DFT results

wurtzite gallium(III) nitride, Mn substitutional on Ga paired with a vacancy on the N sublattice, charge +3, spin 2, about Cs symmetry, nucleus: Ga with 4 N at 1.92 to 1.99 Å, 3.13 Å from the atom with the most spin, mean of 2 alike
functional: r²SCAN on HSE06 geometries
remark: the sign means little, as η is near 1
nuclear quadrupole coupling constant (NQCC) of gallium-69: 15.4 MHz